tetragonal MgLaMn2Al (space group I-4m2) / PBEsol+DMFT / largest long-lived d-shell local moment in the paramagnetic state 1.644 Bohr magnetons / largest instantaneous d-shell magnetic moment 2.505 Bohr magnetons / quasiparticle mass enhancement 2.950
tetragonal GeSnS4 (space group I-4) / PBEsol / softest optical mode frequency at q = 0 (negative if unstable) 76.30 cm^-1
BaLuO6I (space group P312), +3% biaxial strain in the (0001) plane, other dimensions held / MACE-MPA-0 (machine-learned potential) / softest optical mode frequency at q = 0 (negative if unstable) 71.54 cm^-1
Ca4AuCu (space group I422), -2% biaxial strain in the (001) plane / r2SCAN / out-of-plane strain normal to (001) 1.317 %
monoclinic Ag2BiAsO6 (space group C2) / LDA (remark: doubtful: it includes the strain energy of another functional's geometry) / E_f -0.98 eV per atom
orthorhombic HfO2 (space group Pca21) / PET-MAD-S 1.6 (machine-learned potential) / orientation-averaged phonon thermal conductivity at room temperature 10.66 W m-1 K-1 / κl,avg (300 K, no isotope scattering) 10.70 W m-1 K-1 [measured: HfO2 (monoclinic, P21/c): thermal conductivity = 1.14 W/(m K)]
tetragonal Ti3Al (space group I4/mmm), at the lattice parameters of Ti3In / r2SCAN (remark: doubtful) / intraband plasma energy for polarisation parallel to the c axis 2.037 eV / ρλ figure of merit for c-axis transport 32.97 10⁻¹⁶ Ω m²
rhombohedral GaAl4As3P2 (space group R3m) / HSE06 / theoretical electronic band gap 2.06 eV
tetragonal MgZn3Se4 (space group P-4m2) / PBEsol / static dielectric constant 9.5
monoclinic Cs4H4Se3S (space group Cm) / HSE06 / theoretical electronic band gap 3.80 eV
AgErS2 (space group R-3m), on the lattice of KErS2 / WC / theoretical electronic band gap 0.00 eV
tetragonal In4P3Sb (space group I-42m) / PBEsol (remark: without LO-TO splitting) / highest optical phonon frequency at Γ 319 cm^-1